Computed values

MACE-MPA-0 (machine-learned potential) gives H6 Na3 Nb1 O7 (space group R3, rhombohedral) an elastic tensor component C44 of 19.60 GPa, a Poisson's ratio (Hill) of 0.289, an aggregate compressional wave velocity VP of 4.939 km/s, a polycrystalline transverse sound velocity of 2.690 km/s and a Debye temperature from elastic constants of 408.0 K.

GFN1-xTB (tight binding) gives ordered Sn0.5Ge0.5 (space group R-3m, rhombohedral) an elastic tensor component C44 of 19.03 GPa.

PBE predicts that cubic perovskite SrHfS3 has an elastic tensor component C44 of 32.01 GPa, a Poisson's ratio (Hill) of 0.278, an aggregate compressional wave velocity VP of 5.219 km/s, a polycrystalline transverse sound velocity of 2.894 km/s and a Debye temperature from elastic constants of 330.3 K.

SevenNet-0 (machine-learned potential) predicts that S (space group P3121, trigonal) (remark: doubtful: it relaxed to a cell whose proportions differ from the given one's by over 8%) has an elastic tensor component C44 of 0.96 GPa and a Poisson's ratio (Hill) of 0.276. As measured, S (amorphous, glassy) has a Poisson's ratio of 0.379 (273 K).

MACE-MPA-0 (machine-learned potential) predicts that Al1 Ga1 In2 O6 (space group R3, rhombohedral) has an elastic tensor component C44 of 75.42 GPa, a Poisson's ratio (Hill) of 0.304, an aggregate compressional wave velocity VP of 6.765 km/s, a polycrystalline transverse sound velocity of 3.591 km/s and a Debye temperature from elastic constants of 534.6 K.

PET-OMat-S (machine-learned potential) predicts that rutile-type SiO2 has an elastic tensor component C44 of 228.8 GPa, a Poisson's ratio (Hill) of 0.204, an aggregate compressional wave velocity VP of 11.29 km/s, a polycrystalline transverse sound velocity of 6.886 km/s and a Debye temperature from elastic constants of 1130 K. In experiments on it, the C44 is 252 GPa (stishovite (rutile structure), 298 K), the Poisson's ratio is 0.217 (stishovite, 298 K, isotropic aggregate average from single-crystal elastic constants), the longitudinal speed of sound is 11.7 km/s (stishovite, 298 K, isotropic average from elastic moduli), the transverse speed of sound is 7.16 km/s (stishovite, 300 K) and the Debye temperature is 1217 K (stishovite, from elastic constants, from room-temperature mean sound velocity).

SevenNet-l3i5 (machine-learned potential) gives In2GaAlSe6 (space group P-6m2) an elastic tensor component C44 of 22.79 GPa, a Poisson's ratio (Hill) of 0.365, an aggregate compressional wave velocity VP of 3.733 km/s, a polycrystalline transverse sound velocity of 1.723 km/s and a Debye temperature from elastic constants of 196.1 K.

SevenNet-0 (machine-learned potential) gives Ca2TiRuO6 (space group P4/mmm) an elastic tensor component C44 of 61.16 GPa, a Poisson's ratio (Hill) of 0.326, an aggregate compressional wave velocity VP of 7.718 km/s, a polycrystalline transverse sound velocity of 3.918 km/s and a Debye temperature from elastic constants of 572.4 K.

SevenNet-0 (machine-learned potential) predicts that NaLaTi2O6 (space group P4/mmm) has an elastic tensor component C44 of 72.62 GPa, a Poisson's ratio (Hill) of 0.292, an aggregate compressional wave velocity VP of 7.614 km/s, a polycrystalline transverse sound velocity of 4.126 km/s and a Debye temperature from elastic constants of 599.2 K.

Stillinger-Weber (force field) predicts that ordered ZnS0.5Te0.5 (space group R3m, rhombohedral) has an elastic tensor component C44 of 28.08 GPa, a Poisson's ratio (Hill) of 0.330, an aggregate compressional wave velocity VP of 5.381 km/s, a polycrystalline transverse sound velocity of 2.711 km/s and a Debye temperature from elastic constants of 312.6 K.

LDA predicts that Al (space group Fm-3m, cubic) has an elastic tensor component C44 of 44.31 GPa. In experiments on it, the C44 is 28.5 GPa (single crystal, 293 K, ultrasonic).

PET-OMAD-S (machine-learned potential) gives C2 Nb1 V1 (space group P4/mmm, tetragonal) an elastic tensor component C44 of 121.3 GPa, a Poisson's ratio (Hill) of 0.264, an aggregate compressional wave velocity VP of 8.353 km/s, a polycrystalline transverse sound velocity of 4.727 km/s and a Debye temperature from elastic constants of 726.2 K.

MACE-MPA-0 (machine-learned potential) gives Cd3Al2O6 (space group R3m) an elastic tensor component C44 of 9.64 GPa.

CHGNet 0.3.0 (machine-learned potential) predicts that chalcopyrite-type ZnSnP2 has an elastic tensor component C44 of 13.04 GPa, a Poisson's ratio (Hill) of 0.410, an aggregate compressional wave velocity VP of 4.178 km/s, a polycrystalline transverse sound velocity of 1.629 km/s and a Debye temperature from elastic constants of 192.7 K. Experiment gives it a Debye temperature of 352 K (chalcopyrite).

PBE gives ordered InP0.5Sb0.5 (space group P-4m2, tetragonal) (remark: doubtful) an elastic tensor component C44 of 30.02 GPa, a Poisson's ratio (Hill) of 0.297, an estimated Vickers hardness (empirical correlation) of 3.339 GPa, an aggregate compressional wave velocity VP of 3.862 km/s, a polycrystalline transverse sound velocity of 2.076 km/s and a Debye temperature from elastic constants of 219.8 K.

PET-OMAD-S (machine-learned potential) predicts that Mg2 Se1 Te3 Zn2 (space group R3m, rhombohedral) has an elastic tensor component C44 of 12.42 GPa, a Poisson's ratio (Hill) of 0.342, an aggregate compressional wave velocity VP of 3.716 km/s, a polycrystalline transverse sound velocity of 1.822 km/s and a Debye temperature from elastic constants of 198.7 K.

PET-OMAD-S (machine-learned potential) gives C7 Hf5 Zr2 (space group I4/mmm, tetragonal) an elastic tensor component C44 of 120.4 GPa.

SevenNet-l3i5 (machine-learned potential) predicts that Ti3MoCo8 (space group R3m) has an elastic tensor component C44 of 71.38 GPa, a Poisson's ratio (Hill) of 0.335, an aggregate compressional wave velocity VP of 6.261 km/s, a polycrystalline transverse sound velocity of 3.116 km/s and a Debye temperature from elastic constants of 452.0 K.

GFN1-xTB (tight binding) predicts that Si5 Sn1 (space group P3m1, trigonal) has an elastic tensor component C44 of 30.31 GPa.

SevenNet-0 (machine-learned potential) gives Ga1 In1 O6 Sc2 (space group R3, rhombohedral) an elastic tensor component C44 of 64.35 GPa, a Poisson's ratio (Hill) of 0.326, an aggregate compressional wave velocity VP of 7.023 km/s, a polycrystalline transverse sound velocity of 3.570 km/s and a Debye temperature from elastic constants of 523.5 K.

PET-OMat-S+D3(BJ) (machine-learned potential) gives Bi2 S3 (space group R-3m, rhombohedral) (at the lattice parameters of Bi2Se3) an elastic tensor component C44 of 5.61 GPa and a Poisson's ratio (Hill) of 0.163.

MACE-MPA-0 (machine-learned potential) gives In2 N4 Sc1 Y1 (space group R-3m, rhombohedral) an elastic tensor component C44 of 64.97 GPa, a Poisson's ratio (Hill) of 0.265, an aggregate compressional wave velocity VP of 5.953 km/s, a polycrystalline transverse sound velocity of 3.366 km/s and a Debye temperature from elastic constants of 473.3 K.

PET-MAD-S 1.6 (machine-learned potential) gives C2 Ge1 Pb5 (space group R3m, rhombohedral) an elastic tensor component C44 of 1.03 GPa.

PBEsol predicts that beta-LiAl (space group Fd-3m, cubic) has an elastic tensor component C44 of 56.18 GPa, a Poisson's ratio (Hill) of 0.217, an aggregate compressional wave velocity VP of 7.371 km/s, a polycrystalline transverse sound velocity of 4.433 km/s and a Debye temperature from elastic constants of 580.1 K.